Calculated properties

InGa3S6 (Pc, No. 7) by r2SCAN+rVV10 -> formation energy -0.79 eV per atom
Ni7IrTa4Te8 (Cm, No. 8) by r2SCAN+rVV10 -> formation energy -0.39 eV per atom
CrNiSi2 (P21, No. 4) by r2SCAN -> formation energy -0.31 eV per atom
BaNi2P2 (I4/mmm) by r2SCAN -> density 5.73 g/cm³, cohesive energy 4.51 eV/atom, states at Fermi level 0.664 per eV per atom
Cs12BaI14 (R-3) by HSE06 -> calculated band gap 4.74 eV
BiPa2S6 (C2/m, No. 12), (1 0 0)-oriented surface by r2SCAN+rVV10 -> surface energy 0.19 J/m²
PrZn3WN5 (P21, No. 4) by r2SCAN -> volume 13.6 Å³ per atom
Mo2FeBe2 (P4/mbm, No. 127) by r2SCAN -> largest atomic moment 2.62 μB, magnetisation 0.00 T, size of the spin polarisation at Fermi level 0.00 %, lead of parallel spins over the best other order -22 meV per magnetic atom
CaFeZnAs2 (P4/nmm, No. 129) by r2SCAN -> volume 19.5 Å³ per atom
Y2AlO4 (I4/mmm, No. 139) by r2SCAN -> volume 11.3 Å³ per atom
ThFe2Al3 (Cmmm) by r2SCAN -> volume 17.1 Å³ per atom
Y2NbO5 (R-3m) by r2SCAN -> density 5.93 g/cm³, energy above competing phases 201 meV/atom, cohesive energy 6.95 eV/atom, states at Fermi level 0.19 per eV per atom
BiGa3O6 (Pbcm, No. 57) by r2SCAN -> density 7.82 g/cm³, energy above competing phases 41 meV/atom, cohesive energy 4.65 eV/atom
Zn3FeO4 (Cm, No. 8) by r2SCAN+U -> density 5.48 g/cm³, energy above competing phases 26 meV/atom
K2ScIO6 (Fm-3m, No. 225) by r2SCAN -> volume 12.7 Å³ per atom
BeMn3O4 (I-42m, No. 121) by HSE06 -> net magnetic moment 0.00 μB per atom